Computed values

Formula; System; Method; Remark; ΔE_seg (bulk Au substitutional reference, negative = exothermic segregation) [eV]
Cl at the Σ5 (210)[001] symmetric tilt grain boundary in fcc Au; substituting for Au 1.9 Å from the boundary plane, one solute atom per 0.76 nm²; r2SCAN; this method missed its lab check; -0.54